Within DFT-r2SCAN, Ga(SH)S [Pna2$_{1}$, orthorhombic] is found to have an effective hole mass parallel to a of 0.77 m₀, a hole effective mass along [010] of 3.3 m₀ and an effective mass of holes in the c direction of 3.4 m₀.
Within DFT-r2SCAN, MgPa$_{2}$O$_{6}$ [Pnnm, orthorhombic] is found to have an effective hole mass parallel to a of 0.90 m₀, a hole effective mass along [010] of 1.6 m₀ and an effective mass of holes in the c direction of 2.5 m₀.
Within r2SCAN+rVV10, PbTcBr6 [C2/m] is found to have an effective hole mass along a direction tilted 3° from the c axis of 0.77 m₀, a hole effective mass along [010] of 3.1 m₀ and a hole effective mass at 3° from the normal to the bc plane of 19 m₀.
Within DFT-r2SCAN, Cu$_{2}$V$_{2}$O$_{7}$ (copper pyrovanadate) [C2/c, monoclinic] is found to have an effective mass of holes in the c direction of 0.94 m₀, a hole effective mass along [010] of 1.6 m₀ and a hole effective mass along a* of 9.1 m₀.
SbAsS$_{3}$ [Pnma, orthorhombic] was studied in r2SCAN+rVV10, where its hole effective mass along [010] equals 0.76 m₀, its effective hole mass parallel to a equals 1.2 m₀ and its effective mass of holes in the c direction equals 1.2 m₀.
VSbSe3 [Pnma] was studied in r2SCAN+rVV10, where its effective mass of holes in the c direction equals 0.80 m₀, its hole effective mass along [010] equals 0.86 m₀ and its effective hole mass parallel to a equals 2.1 m₀.
Within r2SCAN+U+rVV10, CeMn2I8 [C2/m] is found to have an effective hole mass along a direction tilted 14° from the c axis of 2.3 m₀, a hole effective mass at 14° from the normal to the bc plane of 3.4 m₀ and a hole effective mass along [010] of 4.5 m₀.
LiTlZnS$_{2}$ [I$\bar{4}$m2, tetragonal] was studied in DFT-r2SCAN, where its basal-plane hole effective mass equals 0.58 m₀ and its effective mass of holes in the c direction equals 0.60 m₀.
Rb3Ba2NpSe6 [C2/m] was studied in r2SCAN+rVV10, where its hole effective mass along [010] equals 15 m₀, its effective mass of holes at 19° to the ab-plane normal equals 19 m₀ and its m$_{h}$ at 19° to [100] equals 23 m₀.
Within DFT-r2SCAN, Sr$_{2}$PbV$_{2}$O$_{8}$ [R3m, rhombohedral] is found to have a basal-plane hole effective mass of 2.3 m₀ and an effective mass of holes in the c direction of 3.5 m₀.
Within DFT-r2SCAN, Mg$_{2}$PH [R$\bar{3}$m, rhombohedral] is found to have a basal-plane hole effective mass of 0.55 m₀.
WSb$_{3}$(PO$_{4}$)$_{6}$ [R3, rhombohedral] was studied in r2SCAN+U, where its basal-plane hole effective mass equals 9.6 m₀ and its effective mass of holes in the c direction equals 13 m₀.